DFT results

Formula & Symmetry & System & Method & Remark & Principal ²⁷Al hyperfine value (smallest in size) [MHz] & Principal ²⁷Al hyperfine value (middle in size) [MHz] & Principal ²⁷Al hyperfine value (largest in size) [MHz] \\
\hline
α-Al₂O₃ & R3̄c, #167 & Ca atom occupying an Al lattice site adjacent to a Ge atom occupying an Al lattice site, charge +1, spin 1/2, about C1 symmetry, nucleus: Al with 6 O at 1.84 to 1.98 Å, 1.87 Å from the atom with the most spin & HSE06 & the isotropic part lacks core polarization & -10.1 & -12.1 & -12.7 \\